Formula, Space group, System, Theory, Remark, Result
Zr2Zn3, P4/mbm, "neutral Zr interstitial (Zr(i)), 30-atom cell", optB88-vdW, -, density of states within about 0.4 eV of the Fermi level 0.687 states/eV per atom
Co4Ga3Al, P4/mmm, "(110)-oriented surface, 8.0 Å film", HISS, -, density of states within about 0.2 eV of the Fermi level 0.242 states/eV per atom
NbCo4Au, F-43m, "neutral H interstitial defect (H(i)), 24-atom cell, from the pure elements", r2SCAN meta-GGA, -, defect formation energy 0.5 eV
BaAuIn2Ge, I4mm, "In-site Mg (MgIn), 1 in 10", r2SCAN+D3(BJ)-ATM+SOC, doubtful: it includes the strain energy of another functional's geometry, substitution energy -0.2 eV
MgNi2P2, I4/mmm, "(100)-oriented surface, 7.6 Å film", MACE-MPA-0 (machine-learned potential), -, surface energy 0.9 J/m2
TbAl2Ge2, P-3m1, -, PBEsol+SOC, -, net moment 1.1 μB/atom
FeIr4Al3, P4/mmm, "neutral vacant Ir site (VIr), 32-atom cell", HSEsol, -, density of states within about 0.4 eV of the Fermi level 0.126 states/eV per atom; spin polarisation near the Fermi level 55.41 %; net spin moment of the cell 17.26 μB; largest spin moment on one atom 3.671 μB
Cs2AgCuO4, Amm2, "(010)-oriented surface, 5.2 Å film", r2SCAN+rVV10, -, theoretical smallest direct gap 1.615 eV
Pt4S3Se3Te2, Cm, "sheet, 2 layers", HISS+SOC, doubtful: this k-mesh is coarse for a metal, electron affinity 5.3 eV
Sr4Cu4ScAl3N4, I4mm, -, HSE06 hybrid DFT, -, volume 18 Å³/atom
Ag3SF2, C2/m, "S-site Se (SeS), 1 in 5", r2SCAN meta-GGA, doubtful: it includes the strain energy of another functional's geometry, substitution energy 0.2 eV
ZnAl3, -, "(110) film, about 8 Å thick ({100} on the underlying cubic axes), with In for the outermost Al", DFT (PBEsol), -, work function 3.9 eV
ZrNb3C2N2, P4/mmm, -, PET-OMat-S (machine-learned potential), -, energy of formation -0.9 eV/atom
Fe13Ir3, P4/mmm, -, r2SCAN meta-GGA, -, bulk modulus 206 GPa
LaAu, Pnma, "(001)-oriented surface, 8.9 Å film", r2SCAN meta-GGA, -, mean distance to the nearest neighbour 3.027 Å; distance between the film's outermost nuclei 7.573 Å; shortest distance between two atoms 2.965 Å
MgV6P4, P-6m2, "P-site Sb (Sb(P)) (6-fold site), 1 in 12", rev-vdW-DF2, -, density of states within about 0.4 eV of the Fermi level 0.829 states/eV per atom
ScZrRuGa, P4mm, -, PET-OMAD-S (machine-learned potential), -, lowest optical phonon at the zone centre (negative if imaginary) 132.8 cm⁻¹
MgZnCdHgTe4, I-4, -, HSE06 hybrid DFT, -, volume 33 Å³/atom
Ba3Mg2In7, R-3m, -, r2SCAN+SOC, -, theoretical band gap 0.0 eV
Y8Ni4AlGa3, I4/mmm, -, PBEsol+DMFT, -, theoretical band gap 0.0 eV
TiMo3S6Se2, Pmm2, "neutral vacant Mo site (VMo) (next to 6 S), 24-atom cell", mBEEF, "doubtful: the cell, or its vacuum, may be too small for this result", density of states within about 0.4 eV of the Fermi level 0.196 states/eV per atom
VPtS4, C2/m, -, r2SCAN+D3(BJ), -, density of states within about 0.4 eV of the Fermi level 0.301 states/eV per atom; spin polarisation near the Fermi level 60.02 %; largest spin moment on one atom 1.162 μB
K3OBr, P4/mbm, "(100)-oriented surface, 10.9 Å film", HISS, -, theoretical band gap 2.0 eV
CrIr5, Amm2, -, DFT (PBEsol), -, elastic Debye temperature 409.1 K
HfZr3Sb2As2, P3m1, "neutral vacant Zr site (VZr) (site 3 of 3), 32-atom cell, from the pure elements", optB86b-vdW, doubtful: it includes the strain energy of another functional's geometry, defect formation energy 2.9 eV
Y6SiTe3S2, C2/m, "(010)-oriented surface, 12.2 Å film", DFT (PBEsol), -, density of states within about 0.2 eV of the Fermi level 0.489 states/eV per atom
SnGe2Si13, Cm, "neutral vacant Si site (VSi) (site 6 of 9), 32-atom cell, from the pure elements", DFT (PBEsol), "doubtful: the cell, or its vacuum, may be too small for this result", defect formation energy 1.9 eV
MgIrGe, P4/nmm, -, HSE12, -, theoretical band gap 0.0 eV
Ba2AlBiO6, Fm-3m, -, SG4, -, bulk modulus 140 GPa
Sb2Se2S, C2/m, -, r2SCAN+D3(BJ), -, lattice constant a 6.889 Å; lattice constant b 3.975 Å; lattice constant c 9.774 Å; density 5.535 g/cm³; mean distance to the nearest neighbour 2.799 Å; mean distance from S to its 6 nearest neighbours 2.888 Å
Zr3W3Al2C4, P3m1, "Ta substituting for Zr (site 2 of 3), 1 in 12", r2SCAN+SOC, -, density of states within about 0.4 eV of the Fermi level 0.395 states/eV per atom
NaSc7C6, P1, middle pair, r2SCAN meta-GGA, doubtful: it includes the strain energy of another functional's geometry, interaction energy of the pair (negative for attraction) 0.169 eV